Computed values

Formula & Case & Functional & Remark & Result \\
\hline
monoclinic (P21/c) HfO2 with W on 12.5% of the cation sites and compensating vacancies on 6.25% of the cation sites & stress-free, one quasi-random Hf26W4O64 cell & r2SCAN & not checked against measurements & E − E_Pca2_1 -59.2 meV per formula unit \\
gas-phase dissociation InMe2(OiPr) → InMe2 + OiPr & - & CCSD(T)//ωB97X-D3(BJ) & not checked against measurements & 0 K bond dissociation energy 3.60 eV \\
2H-aluminium nitride & interstitial C (C$_{\mathrm{i}}$), spin state with total moment 1 μB for defect charge -1 and 0 μB for defect charge -2, metastable form of the defect at charge -2 & HISS + one-dimensional multiphonon theory with HSE06 coupling & such values missed their lab check badly, and real capture can be far faster & direct MPE electron capture cross section at room temperature (initial charge -1) 3.9e-17 cm² \\
interstitial F at the Σ5 (310)[001] symmetric tilt grain boundary in fluorite CoSi2 & most stable site, one solute atom per 0.89 nm² & r2SCAN & - & r$_{min}$(F–Si) measured from the solute 1.80 Å; Bader partial charge of the F impurity atom -0.99 e; site volume of the F solute from Voronoi tessellation 14.2 Å3 \\